Q: What does r2SCAN give for hexagonal Ti2Sn in P6_3/mmc, no. 194?
A: The formation energy from the elements is -0.37 eV/atom.